Calculated properties

Formula; Case; Functional; Remark; Result
c-Si; (C_{Si} + C_{i}) complex, charge -1, spin 1/2, about C2v symmetry, nucleus: Si with 1 C at 1.89 Å and 3 Si at 2.35 to 2.42 Å, 1.89 Å from the atom with the most spin, mean of 2 alike; PBEsol on HSE06 geometries; -; spin-up minus spin-down electron count in the atom's Voronoi cell 0.017 electrons
4H-CSi; Cu_{Si}, 4H polytype, charge -2, spin 1/2, on the hexagonal site of Si, about Cs symmetry, nucleus: Si with 4 C at 1.81 to 1.91 Å, 3.06 Å from the atom with the most spin, mean of 2 alike; DD-PBE0 on HSE06 geometries; -; spin-up minus spin-down electron count in the atom's Voronoi cell 0.004 electrons
monoclinic HfO2; (H_{i} + H_{i}) complex, charge +1, spin 1/2, about C1 symmetry, nucleus: Hf with 7 O at 2.05 to 2.24 Å, 3.33 Å from the atom with the most spin; HSE06 hybrid DFT; this charge is never the stable one; "spin-up minus spin-down electron count in the atom's Voronoi cell 0.032 electrons; local s-channel spin population (PAW-sphere projection) 0.001 electrons; atomic d spin population ρ_d (PAW sphere) 0.031 electrons"